Simulation summary

## m-hafnium dioxide, Sn-S pair (SnHf–SO), charge -2, on the O site with 3 Hf at 2.04 to 2.14 Å, atom: S with 4 Hf at 2.38 to 3.13 Å, 1 Sn at 2.65 Å and 8 O at 2.65 to 3.04 Å, part of the defect
r²SCAN ΔSCF results
remark: such values missed their lab check, which had only other elements
S 2p core-level binding energy shift relative to substitutional S on the O site in charge state 0: -0.53 eV
S 2p BE shift due to initial-state effects, relative to the S-on-O defect at q = 0: -0.37 eV
final-state contribution to the S 2p core-level shift relative to S on the O site in charge state 0: -0.16 eV

## amorphous InGaZnO4 with 6.9 OH per nm², band of the Si-O stretch of OH bonded to Si (mixed with the bend of OH bonded to two Zn; one mode per cell) at the reacting site after the step O-SiH2(NEt2)* + H2O → O-SiH2(OH)* + HNEt2 (earlier: SiH2(NEt2)2 binds at O-H and loses NEt2 as HNEt2), 1.2 nm² cell
rev-vdW-DF2 results
remark: such values missed their lab check in r2SCAN+rVV10; one small patch, and a learned potential made the glass; the product may have lower forms
harmonic normal-mode frequency: 899 1/cm

## Bi$_{3}$SbTe$_{6}$ (space group R$\bar{3}$m, No. 166), C interstitial ($\mathrm{C_{i}}$), an ordered alloy
HSE06 hybrid DFT results
remark: a lower state may be missing; spin-orbit coupling matters here, and is left out; a charge may not be stable; this method missed its lab check
trap level E$_{t}$ − E$_{v}$ (+4/+1): 0.23 eV
trap depth E$_{c}$ − E$_{t}$ (+4/+1): 0.49 eV

## substoichiometric polar Pca2_1 Hf$_{0.5}$Zr$_{0.5}$O$_{2}$ with uncompensated oxygen vacancies occupying 3.12% of the O sublattice, clamped to the polar phase's (001) plane at -2% biaxial strain, in its own lowest orientation, one quasi-random Hf16Zr16O62 cell
DFT-LDA results
remark: not checked against measurements
energy referenced to the polar Pca21 film: -20.7 meV per formula unit

## α-quartz SiO2 (space group P3221), Mg on Si's site next to interstitial Na, charge 0, spin 1/2, about C1 symmetry, nucleus: Mg with 4 O at 1.82 to 1.97 Å, part of the defect, 1.97 Å from the atom with the most spin
r²SCAN on HSE06 geometries results
remark: the sign means little, as η is near 1
C$_{Q}$(²⁵Mg): -19.4 MHz

## the gas-phase protolysis HfHCl3 + H2 → HfH2Cl2 + HCl
collision-limit rate theory on PW6B95-D3(BJ)//ωB97X-D3(BJ) results
remark: the same calculation in ωB97M-V missed its lab check on rates; no saddle was found, and the real rate may be far lower
base-10 logarithm of an upper limit to the limiting high-pressure rate constant k$_{∞}$ in cm³ molecule⁻¹ s⁻¹ at 100 °C: -36.2
base-10 logarithm of an upper limit to the limiting high-pressure rate constant k$_{∞}$ in cm³ molecule⁻¹ s⁻¹ at 200 °C: -30.1
base-10 logarithm of an upper limit to the limiting high-pressure rate constant k$_{∞}$ in cm³ molecule⁻¹ s⁻¹ at 300 °C: -26.2
base-10 logarithm of an upper limit to the limiting high-pressure rate constant k$_{∞}$ in cm³ molecule⁻¹ s⁻¹ at 400 °C: -23.4

## bare Ni(111), ordered monolayer of the sulfonic acid C6H6O3S (R-SO3H → RSO3* + ½ H2, R = phenyl), 3.85 molecules per nm², 2 per cell
rev-vdW-DF2 results
remark: this kind of calculation missed its lab check; such tilts were far too large
mean chain tilt from the substrate normal: 29.5 deg

## amorphous phase of In-Ga-Zn-O with 2:1:3 cation stoichiometry, Zn atom (bonded to 4 O; 3.75 Å from the defect) at an O vacancy (charge 0; the missing O was bonded to 2 In and 2 Zn; nearest metals In at 1.3 Å, Zn at 2.1 Å, In at 2.4 Å, Zn at 3.1 Å and Zn at 3.1 Å)
LAK on r²SCAN geometries results
remark: such values missed their lab check; a learned potential made the glass
C_Q(⁶⁷Zn): -25.7 MHz

## hydrogen solute at the Σ9 (221)[1$\bar{1}$0] coincidence-site-lattice symmetric tilt boundary in bcc tungsten, one solute atom per 0.90 nm²
r2SCAN meta-GGA results
remark: only its sign was checked against measurements
Rice-Wang change in cleavage work per impurity atom (negative when embrittling), impurity at its minimum-energy site on either cleaved surface: -1.03 eV
ΔW$_{sep}$ per unit area with the solute on its preferred fracture surface, at the most stable site: -0.18 J/m²

## transition state for diffusion of O into the Mo/Si-terminated tetragonal MoSi2(110) surface, the most weakly bound atom of an adsorbed layer of 9.3 O atoms/nm² (5 per cell), with the others left on the surface, between its most stable site on the surface and that up to 2.15 Å deep
rev-vdW-DF2 results
remark: a whole plane shifted sideways, so it may depend on the slab's size; the highest saddle may be that of a move along the surface; the saddle leads to a state with a displaced host atom; the saddle leads to a state with another adatom moved
O height above the topmost atoms of the clean surface: 1.17 Å
minimum O–Si interatomic distance: 1.68 Å
minimum O–Mo interatomic distance: 2.00 Å
distance between O and its nearest O neighbour in the adsorbed layer: 2.60 Å
O Bader charge: -1.37 e

## zincblende zinc(II) selenide, vacancy-Al pair (VZn–AlZn), in its lowest form at each charge
HSE06 hybrid DFT results
remark: not checked against measurements
lowest principal value of the elastic dipole tensor for q = -1, E$_{F}$ = E$_{VBM}$ (positive = expansive): -4.9 eV
elastic dipole tensor, middle principal component, q = -1, E$_{F}$ at VBM, positive if the defect expands the lattice: -4.8 eV
P$_{max}$(q = -1, E$_{F}$ = E$_{VBM}$), largest eigenvalue of the elastic dipole tensor (positive = expansion): -4.2 eV

## the aqueous oxidation of the Ge-H bond of Ge(SiH3)3-H (a cluster model of SiGe) by peracetic acid with HF, 3 further explicit waters, etchant at 1 mol/L, its parts already together, one-step oxidation
r²SCAN-D4/SMD//B3LYP-D4 results
remark: this method missed its lab check
Gibbs free energy of the reactant complex relative to the separated reactants at 25 °C: 24.6 kJ/mol
Gibbs energy of activation Δ‡G at 25 °C referenced to the separated reactants (Ge–O and H–O bond making, Ge–H and O–O bond breaking): 63.6 kJ/mol
Gibbs energy ΔG of the post-reactive complex relative to the reactants at infinite separation (25 °C): -327.4 kJ/mol

## interstitially incorporated La in amorphous Ru$_{72}$B$_{28}$, relaxed from the largest voids, mean over sites
r2SCAN meta-GGA results
remark: a learned potential made the glass
atoms-in-molecules (AIM) charge on La in its relaxed site: 1.40 e
Bader volume of La at rest: 17.4 Å^3
magnetic moment of La at rest (not at a saddle point): 0 μB
shortest La–X distance (X = any atom), relaxed geometry: 2.74 Å

## amorphous ternary oxide containing gallium and zinc in a mole ratio of 2 to 1, Zn atom (bonded to 4 O; 3.87 Å from the defect) at interstitial H (charge -1; as H on metal; nearest metals Ga at 1.5 Å, Zn at 2.2 Å, Ga at 2.7 Å, Ga at 3.2 Å and Zn at 3.7 Å)
HSE06 on r²SCAN geometries results
remark: such values missed their lab check; a learned potential made the glass; usually not the lowest form at this charge
C_Q(⁶⁷Zn): 33.6 MHz

## Ti_Si–H complex near the Si(001)/Si$_{4}$O$_{5}$N$_{2}$ interface, 3.1 Å into the Si from interface 1
HISS results
remark: one site in one model; not checked against measurements
E(products) − E(reactants) for passivation by atom exchange with molecular H$_{2}$, with ε$_{F}$ at silicon midgap: -0.12 eV

## one fluorine atom introduced into the amorphous Ir$_{45}$Ta$_{55}$ structure, in one cell, at the highest saddle of the easiest endless path, with nearby atoms Ta 2.03, Ta 2.12, Ta 2.15, Ta 2.40 Å away
r2SCAN meta-GGA results
remark: a learned potential made the glass
F Bader charge: -0.85 e
partial atomic volume Ω_F (rough estimate): 10.0 Å^3
max. displacement u$_{max}$ of the host atoms (reached by Ta): 0.49 Å